Computed values

Task: estimate the MACE-MPA-0+D3(BJ) (machine-learned potential) result for Cl_{Br} (q = 0) (site 1 of 2) in Br2Cl2Re (Immm) (30-atom cell, μ_i = μ_i(pure element)).
Answer: defect formation energy -0.3 eV

Q: What does v2-sregTM give for the (100) surface plane of CuSb2U (P4/nmm) (thickness t = 8.6 Å)?
A: The magnetization M is 0.6 Bohr magnetons per atom.